DFT results

When lithium hexafluorogallate (R3) is calculated with r²SCAN+rVV10, the shear modulus is 37 GPa and the modulus of elasticity in tension is 95 GPa.

When TiV3O9 (C2/m) is calculated with r²SCAN+U, the shear modulus is 58 GPa and the modulus of elasticity in tension is 154 GPa.

When NdTa3O9 (P21/m) is calculated with r2SCAN meta-GGA, the shear modulus is 93 GPa and the modulus of elasticity in tension is 230 GPa.

When Sr2CaTeO6 (P21/c) is calculated with r²SCAN+rVV10, the shear modulus is 66 GPa and the modulus of elasticity in tension is 168 GPa.

We ran r2SCAN meta-GGA on BaGa2SiSe6 (P1) and found that its shear modulus is 16 GPa and its modulus of elasticity in tension is 40 GPa.

We ran r2SCAN meta-GGA on NaIr2Si2 (I4/mmm) and found that its shear modulus is 65 GPa and its modulus of elasticity in tension is 170 GPa.

We ran r2SCAN meta-GGA on BaPtAl6 (Imm2) and found that its shear modulus is 49 GPa and its modulus of elasticity in tension is 120 GPa.

When ordered ZnTe0.5S0.5 (Cm) is calculated with r2SCAN meta-GGA, the shear modulus is 30 GPa and the modulus of elasticity in tension is 77 GPa.

We ran r²SCAN+rVV10 on spinel MgSc2Se4 (Fd-3m) and found that its shear modulus is 23 GPa and its modulus of elasticity in tension is 61 GPa.

When CaRhBi (Pnma) is calculated with r2SCAN meta-GGA, the shear modulus is 27 GPa and the modulus of elasticity in tension is 72 GPa.

When ZrTi2O (Cmmm) is calculated with r2SCAN meta-GGA, the shear modulus is 97 GPa and the modulus of elasticity in tension is 241 GPa.

We ran r2SCAN meta-GGA on Y3Ni2Zn9 (Immm) and found that its shear modulus is 34 GPa and its modulus of elasticity in tension is 90 GPa.